DFT results

Q: What does DFT (PBE) give for TaVC2 (P4/mmm)?
A: The Debye temperature from elastic constants is 680.0 K.

Q: What does DFT-LDA give for beta-Co?
A: The Debye temperature from elastic constants is 547.4 K.
When it is measured, the Debye temperature is 410 K (cubic).

Q: What does DFT (PBEsol) give for Cd₃HgZnSe₅ (#8)?
A: The Debye temperature from elastic constants is 186.3 K.

Task: estimate the DFT (PBEsol) result for SrCaAsBr (#25) (constrained to the SrCaAsI lattice).
Answer: Debye temperature from elastic constants 102.4 K

Task: estimate the optB88-vdW result for HfZrCN (#156).
Answer: Debye temperature from elastic constants 552.6 K

Q: What does optB88-vdW give for Si₂CO₆ (#5)?
A: The Debye temperature from elastic constants is 674.4 K.

Task: estimate the DFT (PBE) result for Ge₅Si₇ (#156).
Answer: Debye temperature from elastic constants 460.5 K

Q: What does DFT (PBEsol) give for HfTaSi₂ (#123)?
A: The Debye temperature from elastic constants is 316.0 K.

Task: estimate the DFT (PBEsol) result for Ru₂FeV (#225) (constrained to the Ru₂FeSn lattice).
Answer: Debye temperature from elastic constants 406.9 K

Q: What does DFT (PBEsol) give for LiCu₂ (#164)?
A: The Debye temperature from elastic constants is 355.0 K.

Task: estimate the DFT (PBEsol) result for HfNbN₂ (#187).
Answer: Debye temperature from elastic constants 583.8 K

Q: What does DFT (PBEsol) give for CuIr (#123)?
A: The Debye temperature from elastic constants is 319.1 K.

Task: estimate the DFT-LDA result for ordered Ta₀.₅Nb₀.₅N (#25).
Answer: Debye temperature from elastic constants 688.2 K

Q: What does PET-OMAD-S (machine-learned potential) give for IrPb (#166)?
A: The Debye temperature from elastic constants is 148.2 K.

Task: estimate the DFT (PBEsol) result for HfGeN₂ (#123).
Answer: Debye temperature from elastic constants 425.0 K

Task: estimate the DFT (PBE) result for Cd₂Zn₂S₃Se (#156).
Answer: Debye temperature from elastic constants 251.5 K

Q: What does DFT (PBEsol) give for cotunnite-type SrH₂ (#62)?
A: The Debye temperature from elastic constants is 372.5 K.

Task: estimate the r2SCAN meta-GGA result for MgZnGe₄O₁₀ (#38).
Answer: Debye temperature from elastic constants 577.7 K

Q: What does r²SCAN+rVV10 give for ordered In₀.₅Ga₀.₅N (#166)?
A: The Debye temperature from elastic constants is 557.2 K.

Q: What does MACE-MPA-0 (machine-learned potential) give for Al₃P₂As (#8)?
A: The Debye temperature from elastic constants is 449.1 K.

Q: What does SevenNet-0 (machine-learned potential) give for ZnGeAs2 (R3m)?
A: The Debye temperature from elastic constants is 166.8 K.
In experiments on ZnGeAs2 (I-42d), the Debye temperature is 263 K (from elastic constants).

Q: What does MACE-MPA-0 (machine-learned potential) give for Ga₄PAs₂Sb (#25)?
A: The Debye temperature from elastic constants is 294.4 K.

Task: estimate the EAM (force field) result for TiMo (Pm-3m).
Answer: Debye temperature from elastic constants 448.2 K

Q: What does DFT-LDA give for Pb2SSe (P4/mmm)?
A: The Debye temperature from elastic constants is 230.5 K.

Q: What does DFT (PBE) give for cubic CrN (remark: not the ground state)?
A: The Debye temperature from elastic constants is 658.5 K.

Q: What does r2SCAN meta-GGA give for In₂AlP₂As (#156)?
A: The Debye temperature from elastic constants is 327.5 K.

Q: What does AM05 give for bcc Fe?
A: The Debye temperature from elastic constants is 502.7 K.
Experiment gives Fe (Im-3m) a Debye temperature of 457 K (calorimetric, from low-temperature heat capacity).

Task: estimate the DFT (PBE) result for Al₂BAs₃ (#156).
Answer: Debye temperature from elastic constants 417.5 K

Task: estimate the DFT (PBE) result for In₄P₂AsSb (#6) (remark: doubtful).
Answer: Debye temperature from elastic constants 236.9 K

Q: What does r2SCAN meta-GGA give for Cd₂MgSSe₂ (#119)?
A: The Debye temperature from elastic constants is 214.0 K.

Task: estimate the MACE-MPA-0 (machine-learned potential) result for cubic BaHfS₃.
Answer: Debye temperature from elastic constants 295.6 K

Q: What does PET-OMat-S (machine-learned potential) give for AlGa₂PAs₂ (#44)?
A: The Debye temperature from elastic constants is 364.3 K.